Calculated properties

Within r²SCANh, cubic BaTiO3 is found to have a compression modulus of 188 GPa. Experiment gives it a bulk modulus of 200 GPa (cubic perovskite).

Within B3LYP, β-KBH4 is found to have a ΔEf of -0.5 eV atom⁻¹. As measured, KBH4 (cubic, Fm-3m) has a formation enthalpy of -227 kJ/mol.

BaAg2SnS4 (I222) (on the r2SCAN structure) was studied in HISS, where its calculated minimum direct band gap equals 2.31 eV.

LiTi2O4 spinel was studied in r²SCAN+U, where its ΔEf equals -3.1 eV atom⁻¹.